First-principles data

Q: What does r2SCAN give for an In atom (neighbours O at 2.05, 2.17, 2.18, 2.19, 2.29 and 2.60 Å; nearest metal Zn at 3.14 Å; 4.47 Å from the defect) at an O vacancy (charge +1; the missing O was bonded to 2 Ga and 1 Zn; nearest metals Ga at 1.8 Å, Ga at 1.8 Å, Zn at 2.2 Å, Ga at 3.2 Å and In at 3.4 Å) in amorphous InGaZnO4 of low density (5.24 g/cm³) (remark: a learned potential made the glass; this form is never the stable one in HSE06)?
A: The s-orbital spin population in the atom's PAW sphere is 0.003 electrons, the p spin population ρp inside the atom's PAW sphere is 0.002 electrons and the nd↑ − nd↓ in the atom's PAW sphere is 0.001 electrons.